DFT results

At the r2SCAN+rVV10//rev-vdW-DF2 level, CpRh(COD)* -> CpRh(cyclo[CCH₂CH₂CHCHCH₂CH₂CH])* + H* on rhodium(100) (cod: 1,5-cyclooctadiene) (remark: the same calculation in rev-vdW-DF2 missed its lab check; only an estimate, as no saddle converged) shows an activation barrier from the adsorbed reactant of 0.53 eV and an energy of the transition state relative to the gas-phase reactant of -1.88 eV.